Calculated properties

Ag [Fm-3m], dissolved Sc by PBEsol on r2SCAN geometries (remark: the same calculation in r2SCAN missed its lab check on differences between solutes) → equilibrium vacancy-mechanism diffusion activation energy Q, measured from its lowest-energy site 1.74 eV